Simulation summary

## Sb2SSe2, sheet, two layers, parallel, Se over S
optB88-vdW results
ionization energy: 5.6 eV

## HgSe2Sn, sheet, parallel bilayer, Se-on-Se stacking
HISS results
remark: doubtful
ionization energy: 4.4 eV

## Mg2Ga2S5, sheet
r²SCAN+D4 results
ionization energy: 5.7 eV

## Bi2Po2S, sheet, 2L, θ = 180°, Po atop Po
r²SCAN+D4 results
ionization energy: 5.0 eV

## PbSe2Sn, sheet
HSE06 hybrid DFT results
remark: doubtful
ionization energy: 6.2 eV

## Sc2Se3, sheet, bilayer, 0° twist, Se atop Sc
DFT-LDA results
ionization energy: 6.4 eV

## PbSeTeZn, sheet, double layer, interlayer rotation 180°, Se at the Te top site
rVV10 results
remark: doubtful
ionization energy: 5.4 eV

## S2Si, sheet, parallel bilayer, S-on-S stacking
DFT-LDA results
ionization energy: 6.6 eV

## S2Sb2Te, sheet, bilayer, 0° twist, S atop Sb
DFT-LDA results
ionization energy: 6.1 eV

## SeTe2, sheet, parallel bilayer, Te-on-Te stacking
HSE06+D3 results
remark: doubtful: a label or description may not fit the structure that was computed
ionization energy: 6.0 eV

## HSe2V, sheet, parallel bilayer, Se-on-Se stacking
r2SCAN meta-GGA results
ionization energy: 5.9 eV

## ordered GaTe0.5Se0.5, sheet, bilayer, 0° twist, Se at the hollow site
r²SCAN+D3(BJ) results
remark: doubtful
ionization energy: 5.0 eV

## MgSnSi2O6, sheet
HSE12 results
remark: doubtful
ionization energy: 5.4 eV

## GeP, sheet, bilayer, 0° twist, P atop Ge
r2SCAN meta-GGA results
ionization energy: 5.5 eV

## Bi2Pb2S5, sheet, bilayer, 180° twist, S above subsurface S
sX-LDA results
remark: doubtful: the run may have ended in a false, metastable or unconverged electronic or spin state
ionization energy: 6.6 eV

## ordered In0.5Ga0.5Se, sheet
r²SCAN+D3(BJ) results
remark: doubtful
ionization energy: 6.1 eV

## At2Pb, sheet, untwisted bilayer, At over a subsurface At site of the other layer
DFT-LDA results
ionization energy: 6.0 eV

## Ca2In2S5, sheet
r²SCAN+rVV10 results
ionization energy: 5.9 eV

## FI2La, sheet, parallel bilayer, I-on-I stacking
r²SCAN+D3(BJ) results
ionization energy: 6.8 eV

## AsGaSiTe, sheet
r²SCAN+D3(BJ) results
remark: doubtful
ionization energy: 5.7 eV

## AlGaSSe, sheet, double layer, interlayer rotation 180°, Se at the S top site
DFT-LDA results
remark: doubtful
ionization energy: 5.2 eV

## O3SnZn, sheet, bilayer, 180° twist, O above subsurface O
HSE06+D3(BJ) results
remark: doubtful
ionization energy: 6.2 eV

## CaClSTl, sheet, bilayer, 0° twist, Tl atop Cl
r²SCAN+rVV10 results
remark: doubtful
ionization energy: 7.3 eV

## NiO2, sheet, untwisted bilayer, O over a subsurface O site of the other layer
r²SCAN+D3(BJ) results
ionization energy: 8.5 eV

## CaIMgSb, sheet
HSE06+D3 results
ionization energy: 5.6 eV

## ordered InSe0.5S0.5, sheet, double layer, interlayer rotation 180°, S at the Se top site
r²SCAN+D3(BJ) results
remark: doubtful
ionization energy: 6.0 eV

## Bi2Po3, sheet, untwisted bilayer, Po over a subsurface Po site of the other layer
rev-vdW-DF2 results
ionization energy: 4.9 eV